{"compound": "AgRbO2", "space_group": "Cmcm", "system": "(100) face, thickness t = 4.6 Å", "method": "DFT (LDA)", "ionization energy [eV]": 3.8}
{"compound": "Ga2InTi5", "space_group": "I4/mcm", "system": "V_Ga^0 defect, 32-atom simulation cell, with respect to the elemental phases", "method": "DFT-r2SCAN", "formation energy [eV]": 2.5}
{"compound": "Al5Ag4Ca2", "space_group": "Fmmm", "system": "Cd_Al defect (site 3 of 3), sublattice concentration 1/15", "method": "r2SCAN+rVV10", "substitution energy [eV]": 0.1}
{"compound": "Fe3Sr4LiO12", "space_group": "Im-3m", "system": "V_Fe^0 defect, 40 atoms/cell", "method": "PBEsol+DMFT", "largest lasting moment of a d shell in the paramagnet [μB]": 2.904, "largest instantaneous moment of a d shell [μB]": 3.172}
{"compound": "Sn2Si3", "space_group": "Cm", "system": "In substituting for Sn (site 1 of 4), 1 in 12", "method": "PET-OMAD-S (machine-learned potential)", "substitution energy [eV]": 0.3}
{"compound": "4Hb-tantalum diselenide", "system": "Lu_Ta defect (site 2 of 2), sublattice concentration 1/12", "method": "r2SCAN+D3(BJ)", "substitution energy [eV]": -1.0}
{"compound": "AlGa3As2Sb2", "space_group": "P1", "system": "Ge_Ga defect (site 2 of 3), sublattice concentration 1/12", "method": "MACE-MPA-0 (machine-learned potential)", "substitution energy [eV]": 0.8}
{"compound": "ScSbSeTe2", "space_group": "C2/m", "system": "sheet, 1 layer", "method": "MS1", "theoretical band gap [eV]": 1.2}
{"compound": "RuCu4Al5", "space_group": "Cm", "system": "neutral H interstitial, 30-atom cell, from the pure elements", "method": "DFT-HSE06", "remark": "doubtful: it includes the strain energy of another functional's geometry", "formation energy [eV]": 0.0}
{"compound": "NbTe2 (niobium ditelluride)", "space_group": "P6_3/mmc", "system": "nanosheet, 2 layers thick", "method": "rVV10", "density of states within about 0.2 eV of the Fermi level [states/eV per atom]": 0.884}
{"compound": "baddeleyite-type titanium dioxide", "space_group": "P2_1/c", "system": "Te_Ti defect, sublattice concentration 1/16", "method": "DFT-PBEsol", "remark": "doubtful: two programs disagree under PBEsol", "substitution energy [eV]": 7.3}
{"compound": "ZrHfN2", "space_group": "P-6m2", "method": "DFT-PBEsol", "density of states within about 0.4 eV of the Fermi level [states/eV per atom]": 0.249}
{"compound": "Al5B20C2N23", "space_group": "P1", "system": "near configuration", "method": "DFT-PBEsol", "remark": "doubtful: the cell isn't fully relaxed", "interaction energy of the pair (negative for attraction) [eV]": -2.309}
{"compound": "Ga3Rh2Ru", "space_group": "P-3m1", "system": "V_Rh^0 defect (site 3 of 3), 36 atoms/cell", "method": "DFT-HSE06", "density of states within about 0.4 eV of the Fermi level [states/eV per atom]": 0.219}
{"compound": "CdFeC2O6", "space_group": "R-3", "method": "DFT-PBEsol", "remark": "doubtful: two programs disagree under PBEsol", "theoretical widest gap near the Fermi level [eV]": 1.216}
{"compound": "Mn2FeGa", "space_group": "Fm-3m", "system": "neutral Ga vacancy, 32-atom cell", "method": "DFT-PBEsol", "mean outward shift of the defect site's first shell of neighbours [Å]": -0.227, "largest shift of a host atom [Å]": 0.227}
{"compound": "Ge2Si3C3", "space_group": "Pm", "system": "B_C defect (site 1 of 3), sublattice concentration 1/12", "method": "DFT-PBEsol", "substitution energy [eV]": -0.7}
{"compound": "NiRhMg4", "space_group": "P4/mmm", "system": "(110) face, thickness t = 8.8 Å", "method": "DFT-r2SCAN", "surface energy [J/m²]": 1.3}
{"compound": "AlAg2Sc2", "space_group": "Cmmm", "system": "(100) face, thickness t = 8.8 Å", "method": "DFT-PBEsol", "work function [eV]": 3.9}
{"compound": "IrSn", "space_group": "P-3m1", "method": "rMS-RPBEl", "density of states within about 0.4 eV of the Fermi level [states/eV per atom]": 0.428}
{"compound": "CsO3Br", "space_group": "R3m", "system": "(11-20) face, thickness t = 9.7 Å", "method": "DFT-HSE06", "surface energy [J/m²]": 0.1}
{"compound": "MnSrSi", "space_group": "P4/nmm", "system": "(100) face, thickness t = 7.9 Å", "method": "DFT (LDA)", "density of states within about 0.2 eV of the Fermi level [states/eV per atom]": 0.812, "spin polarisation near the Fermi level [%]": 0.05, "largest spin moment on one atom [μB]": 1.938}
{"compound": "Ca2GeS4", "space_group": "P2_1", "system": "V_S^0 defect (site 1 of 4), 28 atoms/cell", "method": "PBEsol+D3", "theoretical widest gap near the Fermi level [eV]": 2.090, "theoretical gap between filled and empty levels [eV]": 2.090}
{"compound": "GdLa2O3", "system": "(10-10) film, about 9 Å thick (on the ordered crystal's own axes), with Lu for the outermost La", "method": "DFT-r2SCAN", "work function [eV]": 3.4}
{"compound": "Na5NpO6", "space_group": "C2/m", "system": "K substituting for Na (site 3 of 3), 1 in 15", "method": "MACE-MPA-0 (machine-learned potential)", "substitution energy [eV]": 0.7}
{"compound": "Os2KCsF12", "space_group": "R-3m", "method": "DFT (LDA)", "remark": "doubtful", "electron effective mass [electron masses]": 4.83}
{"compound": "fergusonite YNbO4", "space_group": "C2/c", "system": "Si substituting for Nb, 1 in 4", "measured": "undoped YNbO4 (C2/c): optical gap = 4.4 eV (luminescence excitation spectrum)", "method": "DD-r2SCANH", "theoretical widest gap near the Fermi level [eV]": 4.857, "theoretical gap between filled and empty levels [eV]": 0.184, "net spin moment of the cell [μB]": 1, "largest spin moment on one atom [μB]": 0.233}
{"compound": "ScAsO3", "space_group": "R3m", "method": "DFT-PBEsol", "volume [Å³ per atom]": 14}
{"compound": "MoNb2Ta2Se10", "space_group": "Cm", "system": "Sb_Se defect (site 8 of 10), sublattice concentration 1/30", "method": "r2SCAN+D3(BJ)", "lattice constant a [Å]": 5.916, "lattice constant b [Å]": 3.417, "lattice constant c [Å]": 32.34, "mean distance from the doped site to its 3 nearest neighbours [Å]": 2.910, "change in volume per atom [%]": 0.246}
{"compound": "TaHf3S2Se6", "space_group": "P2/m", "method": "rVV10", "density of states within about 0.4 eV of the Fermi level [states/eV per atom]": 0.315, "shear modulus (Hill average) [GPa]": 24.97, "Young's modulus (Hill average) [GPa]": 61.47, "Poisson's ratio (Hill average)": 0.231}
{"compound": "HfVAu4", "space_group": "P4/mmm", "system": "(110) surface, 9.8 Å film", "method": "DFT-PBEsol", "work function [eV]": 4.7}
{"compound": "ZnVSrF6", "space_group": "P312", "method": "vdW-DF-cx", "largest spin moment on one atom [μB]": 2.746}